Simulation summary

LDA predicts that rock salt lithium hydride (uniaxially strained by -3% along [110]) has a wavenumber of the lowest-lying optical phonon at the Brillouin zone centre (negative if imaginary) of 623.8 cm-1. PET-OMat-S (machine-learned potential) predicts that Cu2SnAg [P-6m2] has a wavenumber of the lowest-lying optical phonon at the Brillouin zone centre (negative if imaginary) of 96.50 cm-1. PET-OMat-S (machine-learned potential) predicts that Ba$_2$LaNi$_3$O$_7$ [#47] has a wavenumber of the lowest-lying optical phonon at the Brillouin zone centre (negative if imaginary) of 56.05 cm-1. r²SCAN predicts that WC-type hafnium monosulfide has a wavenumber of the lowest-lying optical phonon at the Brillouin zone centre (negative if imaginary) of 301.5 cm-1. SevenNet-0 (machine-learned potential) gives SrCuTiO$_4$ [#107] a wavenumber of the lowest-lying optical phonon at the Brillouin zone centre (negative if imaginary) of -315.3 cm-1. PBE gives calcium hydride iodide [#194] a wavenumber of the lowest-lying optical phonon at the Brillouin zone centre (negative if imaginary) of 52.67 cm-1 and a relative permittivity ε$_r$ (electronic contribution, averaged over directions) of 5.016. PBE gives GaAl$_3$P$_2$As$_2$ [#25] a wavenumber of the lowest-lying optical phonon at the Brillouin zone centre (negative if imaginary) of 76.87 cm-1, a relative permittivity ε$_r$ (electronic contribution, averaged over directions) of 9.538 and a directionally averaged long-wavelength refractive index of 3.088. SevenNet-0 (machine-learned potential) gives PtPdGeSi [Pmc21] a wavenumber of the lowest-lying optical phonon at the Brillouin zone centre (negative if imaginary) of 23.65 cm-1. rigid-ion Morse (force field) gives SnGeO$_4$ [#119] (uniaxially strained by +2.4% along [001]) a wavenumber of the lowest-lying optical phonon at the Brillouin zone centre (negative if imaginary) of 196.2 cm-1. PET-OMAD-S (machine-learned potential) predicts that As2 I2 Nb1 Sb1 [Imm2] has a wavenumber of the lowest-lying optical phonon at the Brillouin zone centre (negative if imaginary) of 41.63 cm-1. PBEsol gives Al$_3$PAs$_2$ [#44] (uniaxially strained by +1% along [010]) a wavenumber of the lowest-lying optical phonon at the Brillouin zone centre (negative if imaginary) of 93.00 cm-1, a relative permittivity ε$_r$ (electronic contribution, averaged over directions) of 9.121 and a directionally averaged long-wavelength refractive index of 3.020. LDA gives 1T-SnSe2 [P-3m1] (+1.5% uniaxial strain along [1-100]) a wavenumber of the lowest-lying optical phonon at the Brillouin zone centre (negative if imaginary) of 130.0 cm-1.